Computed values

[B2GP-PLYP-D3(BJ)//ωB97X-D3(BJ)] the gas-phase dissociation MgCpPh → MgPh + Cp (remark: not checked against measurements): bond dissociation energy at 0 K = 3.61 eV
[PBE0-D3(BJ)//ωB97X-D3(BJ)] gas-phase dissociation Zr(tBu)(OMe)3 → Zr(tBu)(OMe)2 + OCH3 (remark: not checked against measurements): bond dissociation energy at 0 K = 4.85 eV
[CCSD(T)//ωB97X-D3(BJ)] the gas-phase dissociation InBr3(NHMe2) → InBr3 + HNMe2 (remark: not checked against measurements): bond dissociation energy at 0 K = 1.50 eV
[CCSD(T)//ωB97X-D3(BJ)] the gas-phase dissociation SiMe3(OiPr) → SiMe2(OiPr) + CH3 (remark: not checked against measurements): bond dissociation energy at 0 K = 3.98 eV
[B2GP-PLYP-D3(BJ)//ωB97X-D3(BJ)] gas-phase dissociation MnCp(CO)(CNMe) → MnCp(CO) + CNMe, CNMe: methyl isocyanide (remark: not checked against measurements; a ground state's spin is unsure; spin-contaminated): bond dissociation energy at 0 K = 1.29 eV
[r2SCAN-D4//ωB97X-D3(BJ)] gas-phase dissociation NbF4(OtBu) → NbF3(OtBu) + F (remark: not checked against measurements): bond dissociation energy at 0 K = 5.59 eV
[ωB97M-V//ωB97X-D3(BJ)] the gas-phase dissociation MoCl5(OSiMe3) → MoCl4(OSiMe3) + Cl (remark: not checked against measurements; far from the other functionals): bond dissociation energy at 0 K = 0.96 eV
[r2SCAN-D4//ωB97X-D3(BJ)] gas-phase dissociation La(NH2)(NEtMe)2 → La(NH2)(NEtMe) + NEtMe (remark: not checked against measurements): bond dissociation energy at 0 K = 3.20 eV
[B2GP-PLYP-D3(BJ)//ωB97X-D3(BJ)] the gas-phase dissociation Hf(NMe2)3(OSiH3) → Hf(NMe2)2(OSiH3) + NMe2 (remark: not checked against measurements): bond dissociation energy at 0 K = 4.19 eV
[PBE0-D3(BJ)//ωB97X-D3(BJ)] gas-phase dissociation CoCp(CO)(CNMe) → CoCp(CNMe) + CO, CNMe: methyl isocyanide (remark: not checked against measurements): bond dissociation energy at 0 K = 1.32 eV
[B2GP-PLYP-D3(BJ)//ωB97X-D3(BJ)] gas-phase dissociation Ti(CH2Ph)Cl3 → TiCl3 + CH2Ph (remark: not checked against measurements; spin-contaminated): bond dissociation energy at 0 K = 2.21 eV
[CCSD(T)//ωB97X-D3(BJ)] gas-phase dissociation GeCl3(OEt) → GeCl2(OEt) + Cl (remark: not checked against measurements): bond dissociation energy at 0 K = 3.96 eV